DFT results

| Formula | Case | Functional | Remark | Electric quadrupole interaction constant C_Q(⁶⁷Zn) [MHz] |
|---|---|---|---|---|
| low-density non-crystalline InGaZnO4 (mass density 5.53 g/cm³) | Zn atom (bonded to 4 O; 3.47 Å from the defect) at interstitial H (charge +1; as a hydroxyl; nearest metals Zn at 2.3 Å, Ga at 2.4 Å, Zn at 2.8 Å, Zn at 2.9 Å and Zn at 3.1 Å) | HSE06 on r²SCAN geometries | such values missed their lab check; a learned potential made the glass | -18.9 |